Computed values

When rhombohedral Ba3MnO4(PO4) in R3m, No. 160 is calculated with HSE06, the magnetic moment is 0.00 μB/atom. We ran r²SCAN on cubic IrSn2 in Fm-3m, No. 225 and found that its mean ε2 of the transitions between bands from 800 to 2500 nm is 22.3, its mean absorption of a small sphere in water from 700 to 1350 nm is 6.9 μm² per μm³ and its mean absorption of a small sphere in water from 400 to 700 nm is 20.0 μm² per μm³. When the (111) surface of BaNiO3 in Pn-3 (no spin) is calculated with r²SCAN, the surface energy is 0.65 J/m2. When triclinic Re2PS4I2 in P-1, No. 2 (temperature: 300) is calculated with r2SCAN+rVV10, the lattice thermal conductivity in r2SCAN with dispersion forces at 300 K in the best direction is 5.3 W/(m K), the mean lattice thermal conductivity with one isotope of each element at 300 K by the Boltzmann equation in r2SCAN is 3.15 W/(m K), the share of the heat-carrying phonons' scattering that is by four-phonon collisions at 300 K by the Boltzmann equation in r2SCAN is 12.0 % and the free path beyond which half of the heat is carried at 300 K by the Boltzmann equation in r2SCAN is 25.6 nm. When Ag2CdP8 in P21/c (temperature: 300, bands: hse06, carriers: holes, doping: 19) is calculated with AMSET without the carriers' screening of phonons (r2SCAN's bands fitted to HSE06's, with spin-orbit coupling), the Seebeck coefficient with 10¹⁹ holes per cm³ at 300 K by AMSET is 190 μV/K, the peak power factor with holes at 300 K by AMSET is 5.8 μW/(cm K²), the peak power factor with holes at 300 K by AMSET along the best axis is 8.7 μW/(cm K²), the ratio of the best axis's peak power factor with holes at 300 K by AMSET to the worst axis's at that doping is 3.6 and the peak figure of merit with holes at 300 K for an assumed lattice is 0.15. We ran r²SCAN on tetragonal Mo2Ru in I4/mmm, No. 139 and found that its density is 10.70 g/cm³, its energy above competing phases is 242 meV/atom, its cohesive energy is 5.63 eV/atom and its states at Fermi level is 1.00 per eV per atom. We ran HSE06 on PbGd2S4 in I-42d and found that its largest atomic moment is 7.00 μB, its magnetisation is 0.00 T and its lead of parallel spins over the best other order is -1 meV per magnetic atom. When orthorhombic YGaH in Cmcm, No. 63 is calculated with r²SCAN, the volume is 15.8 Å³/atom.